Task: estimate the r2SCAN+rVV10 result for orthorhombic Pbcn HfO2 (εxx = εyy = +2% referred to the polar phase's (011) plane, this phase's own lowest-energy orientation) (remark: not checked against measurements).
Answer: shortest edge of the pseudocubic cell 4.827 Å, middle edge of the pseudocubic cell 5.336 Å and longest edge of the pseudocubic cell 5.614 Å

Task: estimate the LAK + a wind-force scattering model result for the vacancy-mediated Al self-diffusion jump in Ru2Al3 in I4/mmm, No. 139 (initial site Al 2a, final site Al 4e, jump distance 2.77 Å, jump vector [0, 0, -0.19] in crystal coordinates) (remark: the same calculation in r2SCAN missed its lab check; its sign is often wrong in transition metals).
Answer: electron-wind coefficient K, the wind's effective charge times the resistivity (negative if pushed along the electron flow) (current along the jump) -105 μΩ cm

Task: estimate the DFT-r2SCAN result for an O atom (bonded to 2 In and 1 Ga; 3.10 Å from the defect) at an O vacancy holding two H (charge +2; as one H on metal and a hydroxyl; the missing O was bonded to 3 In and 1 Zn; nearest metals In at 1.8 Å, Zn at 2.0 Å, In at 2.4 Å, In at 2.6 Å and Ga at 3.5 Å) in glassy InGaZnO4 (remark: not checked against measurements; a learned potential made the glass; includes a lasting rearrangement of the glass; without the cell's charged background, about 0.2 eV higher per unit of positive charge; with the core hole its sign may differ).
Answer: initial-state O 1s binding-energy shift (relative to its element's mean in the defect-free film) -0.29 eV and initial-state O 1s binding-energy shift (relative to the same atom without the defect) 0.10 eV

Q: What does LDA on rescaled PBEsol geometries give for the step edge parallel to [1-10] between (110) terraces of Ta in Im-3m, No. 229 (unreconstructed, monatomic step, from vicinal (7 7 -2), terrace width 11.5 Å) (remark: the same calculation in r2SCAN+rVV10 missed its lab check)?
A: The step formation energy per period is 922 meV and the step formation energy per length is 200.1 meV/Å.

Q: What does LAK on r2SCAN geometries give for an O atom (bonded to 1 In, 1 Ga and 1 Zn; to 2 In and 1 Zn without the defect; 2.56 Å from the defect) at an O vacancy holding one H (charge -1; as H on metal; the missing O was bonded to 3 In and 1 Zn; nearest metals Zn at 1.9 Å, In at 2.2 Å, In at 2.2 Å, In at 2.8 Å and Zn at 3.5 Å) in amorphous multicomponent oxide with In, Ga and Zn cations in a mole ratio of 2:1:1 (remark: such values missed their lab check; a learned potential made the glass; it may ionize in a larger cell; metals trap two of the electrons, and in HSE06 such forms are almost never as stable as charge +1; the sign means little, as η is near 1)?
A: The quadrupole coupling C_Q of ¹⁷O is -2.10 MHz.

Q: What does DFT-r2SCAN give for TiSi2 (Strukturbericht C54), (011) twin boundary, W on Ti site (substituting on the most open Ti site, one solute atom per 1.13 nm², with a the shortest axis and c the longest) (remark: not checked against measurements)?
A: The segregation energy from a substitutional site in bulk TiSi2 (negative if bound) is 0.28 eV.

Q: What does DFT-r2SCAN give for H at the Σ13 symmetric tilt grain boundary of fcc Cu with boundary plane (320) and tilt axis [001] (one segregated atom for every 0.69 nm² of boundary) (remark: not checked against measurements)?
A: The free-surface segregation energy from an interstitial site in bulk Cu (negative if bound) (solute left where the cleavage finds it) is -0.61 eV.

Q: What does BEEF-vdW on rev-vdW-DF2 geometries give for an ordered monolayer of the carboxylic acid C13H23F3O2 (R-COOH → RCOO* + H*, R = 12,12,12-trifluorododecyl, H* on a surface anion) on pristine α-Al2O3(0001) (remark: this kind of calculation missed its lab check; at one density or more, includes a rearrangement of the surface; at one density or more, a surface atom has sunk, which raises the work function, and another form may be as low)?
A: The packing density with the lowest energy per molecule (out of 2.56, 3.41 and 3.83) is 3.41 molecules/nm².

Q: What does rev-vdW-DF2 give for CH3CH2CH2C* → CH3CH2CHC* + H* on Co/Si-terminated CoSi(100)?
A: The C-H distance in the transition state (breaking bond) is 1.83 Å, the magnitude of the transition state's imaginary frequency (rigid slab) is 431 cm-1, the net Bader charge on the adsorbate in the transition state is -1.09 e and the zero-point correction to the forward barrier is -0.14 eV.

Task: estimate the rev-vdW-DF2//r2SCAN+rVV10 result for the reaction Hf(HCOO)* + 3 F* → HfF3(HCOO)(g) at the added Hf atom (originally bonded to 6 F) on HfF4(100) with a single extra HfF4 formula unit (surface unit cell of 1.52 nm²) (remark: not checked against measurements).
Answer: desorption energy of the etch product 1.98 eV

Task: estimate the ωB97X-D3(BJ) result for gaseous AsH2(SMe)⁺ (doublet, cation of: (methanethiolato)arsine).
Answer: zero-point energy 1.486 eV, lowest harmonic wavenumber 82 cm-1 and highest harmonic wavenumber 3196 cm-1

Q: What does scalar-relativistic r2SCAN give for an isolated system of one neutral helium atom and one neutral oxygen atom (best candidate found for the electronic ground state)?
A: The highest occupied orbital energy (0.6 Å apart) is -9.55 eV, the highest occupied orbital energy (0.7 Å apart) is -9.10 eV, the highest occupied orbital energy (0.8 Å apart) is -8.75 eV, the highest occupied orbital energy (0.9 Å apart) is -8.49 eV, the highest occupied orbital energy (1 Å apart) is -8.34 eV and the highest occupied orbital energy (1.1 Å apart) is -8.27 eV.

Q: What does DFT-r2SCAN give for a (311) slab of MgO in Fm-3m, No. 225 (O termination, O site 1.18 Å deeper than the outermost atom, 16.4 Å slab with Mg-terminated back face, cleaved at a 0.63 Å interplanar gap, geometry optimized with 1×1 periodicity) (remark: may depend on the slab's thickness)?
A: The outward displacement from the bulk site is -0.03 Å, the lateral displacement from the bulk site is 0.02 Å, the Bader charge is -1.58 e, the shortest O-Mg distance is 2.024 Å and the atomic magnetic moment is 0.10 μB.

Task: estimate the DFT (LDA) result for Mg-doped tetragonal (P42/nmc) HfO2 with Mg on 6.25% of cation sites and compensating vacancies on 3.12% of O sites (polar-phase (111) in-plane lattice, ε∥ = 0%, this phase in its lowest-energy epitaxial orientation, single quasirandom Hf30Mg2O62 supercell) (remark: not checked against measurements; the tetragonal cell is distorted, and is tetragonal only on average).
Answer: shortest edge of the pseudocubic cell 4.999 Å, middle edge of the pseudocubic cell 5.027 Å and longest edge of the pseudocubic cell 5.067 Å

Task: estimate the HSE06 (partly with r2SCAN force constants) + T-matrix and Boltzmann transport result for a zinc interstitial in cubic diamond (C) (1e20 neutral defects per cm³ at 300 K, in the relaxation time approximation) (remark: the same calculation in r2SCAN missed its lab check; from a small supercell, whose images affect the defect strongly).
Answer: phonon frequency (below which 50% of the heat is carried) 3.9 THz and phonon mean free path (below which 50% of the heat is carried) 1700 nm

Task: estimate the r2SCAN ΔSCF on r2SCAN+rVV10 geometries result for bare tetragonal SrTiO3(001), TiO2-ended (remark: its lab check passed, but had no case like this; the real surface's full reconstruction is left out).
Answer: core-level O 1s binding energy (interior line, about 4 Å deep, from the vacuum level, calibrated to one measured line) 534.15 eV